Q: What does r2SCAN+rVV10 give for a 5-atom Sn cluster on 4H-SiC(0001), with one H on each top Si atom (lowest flat-lying form) (remark: the flat form may be barely stable, or a saddle)?
A: The shortest Sn-Sn distance within the cluster is 2.83 Å, the shortest distance to a surface H atom is 2.80 Å, the net Bader charge on the cluster is 0.08 e, the net Hirshfeld spin moment on the cluster is 2.0 μB and the adhesion energy against the free cluster frozen in this shape (positive if bound) is 0.64 eV.